Simulation summary

compound; symmetry; case; method; remark; result
the reaction SiI3OCH3* → SiI2OCH3* + I* on Si-terminated HfSi(210) (axes b < c < a); -; -; harmonic transition-state theory on optB88-vdW//rev-vdW-DF2; "the same calculation in rev-vdW-DF2 missed its lab check on barriers; it probably has a faster way to split"; "log10 of the site-normalized backward rate constant in s⁻¹ at unit coverages, 300 °C 5.2; log₁₀ of the surface reaction probability per collision from the gas phase at 300 °C 0.0"
AlN(10-10), with one OH on each top Al and one H on each top N; -; band of the symmetric Mo-O stretch of O bonded to Mo (one mode per cell) at the reacting site after the step O-H* + MoO2Cl2 → O-MoO2Cl* + HCl, 0.9 nm² cell; rev-vdW-DF2; the product may have lower forms; vibrational frequency in the harmonic approximation 975 cm^-1
cubic AlGa₇As₈; F4̄3m; Ti_Al defect, ordered compound, μ_i set to the pure elements; r2SCAN with HSE06 band edges; not checked against measurements; "formation energy with the Fermi level at midgap 0.82 eV; favoured charge state with the Fermi energy at the middle of the band gap 0.00 e"
GaAlAs2 (P-4m2) with Si on 6.25% of the Ga sites (6.8×10²⁰ cm⁻³); -; ordered alloy, periodic array of neutral dopants, at the undoped r2SCAN lattice, no spin-orbit coupling; r²SCAN; not checked against measurements; no. of mobile electrons per dopant atom 1
Ru(CO)₄ adsorbed on Ru(0001) already carrying 7.9 CO adsorbates per square nanometre; -; A = 1.02 nm²; optB88-vdW//rev-vdW-DF2; "the same calculation in rev-vdW-DF2 missed its lab check on clean surfaces; a ligand is bound by another atom than usual; an adsorbed state may be short-lived; it may split as it lands"; E_ads − E_ads(clean surface), positive if weaker 0.68 eV
a-Al₂O₃ functionalized with OH at 7.2 groups/nm²; -; "surface O atom (bonded to 3 Al, and to Hf of the adsorbate; 1.8 Å below the adsorbate-free surface's top heavy atom) beside intact adsorbed Hf(OEt)4, adsorbate coverage of 0.45 per nm²"; r2SCAN on r2SCAN+rVV10 geometries; "one small patch, and a learned potential made the glass; the surface is metastable, as it has a lower form; a bond of the surface opens"; "ground-state Bader charge of O -1.62 e; atoms-in-molecules (AIM) charge on O with the core vacancy present and its charge counted -0.94 e"
amorphous In-Ga-Zn-O (In:Ga:Zn = 2:3:1); -; "O atom (bonded to 1 In, 1 Ga and 1 Zn; 3.51 Å from the defect) at interstitial H (charge -1; as a hydroxyl; nearest metals Zn at 2.3 Å, Ga at 2.5 Å, In at 2.7 Å, In at 3.0 Å and Ga at 3.1 Å)"; LAK on r2SCAN geometries; "such values missed their lab check; a learned potential made the glass; it may ionize in a larger cell; metals trap two of the electrons, and in HSE06 such forms are almost never as stable as charge +1; includes a lasting rearrangement of the glass"; ¹⁷O C_Q 3.55 MHz
excess Mg atom in borophosphosilicate glass with B/Si = 3/14 and P/Si = 2/14; -; net charge +1, mean of per-cell minimum-energy sites; r²SCAN; "the glass is a bond-switching model; charge or spin leaves the guest in some cells; an electronic state is unsure"; "Bader charge of Mg 1.79 e; spin moment of the whole cell (N↑ − N↓) 1 Bohr magnetons"
vapor-phase ligand metathesis of WBr₅ with AlCl₃ giving WBr₄Cl and AlBrCl₂; -; -; ωB97X-D3(BJ); -; "length of the reacting W–Br bond in the first reactant 2.39 angstrom; Mayer bond order of the first reactant's reacting tungsten–bromine bond 1.20; Hirshfeld charge of W in the first reactant 0.39 e; length of the reacting Al–Cl bond in the second reactant 2.07 angstrom; Mayer bond order (MBO) of the reactive Al–Cl bond in the second reactant 1.27; Hirshfeld charge on Al in the second reactant 0.54 e"
monoclinic HfO₂; -; F_O–In_Hf complex, charge +1, spin 1/2, on the O site with 3 Hf at a mean 2.08 Å, about C1 symmetry, nucleus: O with 3 Hf at 2.04 to 2.19 Å, 2.77 Å from the atom with the most spin; r2SCAN on HSE06 geometries; the sign means little, as η is near 1; oxygen-17 quadrupole coupling constant (QCC) -1.58 MHz
zinc blende ZnO with Na on 8.33% of the cation sites and Y on 8.33% of the cation sites; -; stress-free, one quasi-random Zn40Na4Y4O48 cell; LDA; not checked against measurements; relative energy (wurtzite phase = 0) 15.2 meV per formula unit
Zn vacancy with added H near the interface of amorphous Al2O3 on ZnO(11-20); -; in the ZnO, 2.3 Å away from interface 1; r²SCAN; "one site in one model; one charge is only metastable; the same calculation in HSE06 missed its lab check"; "E(+2/+1) − E_V, with E_V of ZnO -0.28 eV; E(+1/0) − E_V, with E_V of ZnO -0.29 eV"
clean C54 TiSi₂(001) surface; -; "surface Ti atom (bonded to 8 Si, and to Cl and W of the adsorbate; level with the adsorbate-free surface's top heavy atom; one of 2 alike) beside intact adsorbed WCl5, adsorbate coverage of 0.64 per nm²"; RPBE ΔSCF on r2SCAN+rVV10 geometries; "its lab check passed, but had no case like this; the thin slab distorts; the surface is metastable, as it has a lower form; its calibration, in a metal, may not carry over; at best metastable, as a reacted form is lower"; Ti 2p3/2 core-level binding energy (CLBE, Fermi-level reference, aligned to one measured peak) 454.00 eV
atomic H adsorbed on Al-terminated γ-TiAl(110) precovered with 8.8 H per nm²; -; A = 1.37 nm²; RPBE//rev-vdW-DF2; the same calculation in rev-vdW-DF2 missed its lab check on clean surfaces; "ΔE_f (vs. H₂(g)) -0.18 eV; E_ads − E_ads(clean surface), positive if weaker 0.22 eV"
ZrSiO4; I41/amd; La on Zr's site, charge +1, spin 1, about C1 symmetry, nucleus: La with 8 O at 2.30 to 2.60 Å, part of the defect, 4.86 Å from the atom with the most spin; DD-PBE0 on HSE06 geometries; the defect's images may have set the spin's place; spin-up minus spin-down electron count in the atom's Voronoi cell 0.010 electrons
reaction CH3CH(CH2)CH3* → CH3C(CH2)CH3* + H* on Al-terminated θ-CuAl2(001) precovered with 2.7 (Cp) per nm²; -; A = 1.83 nm²; r2SCAN+rVV10//rev-vdW-DF2; "the same calculation in rev-vdW-DF2 missed its lab check on clean surfaces' barriers; the layer rearranges into a higher form than its reference, and a lower one may exist"; "intrinsic activation energy of the surface step, from the adsorbed reactant 1.25 eV; E_a of the reverse step, with the products adsorbed apart as the reference 1.50 eV"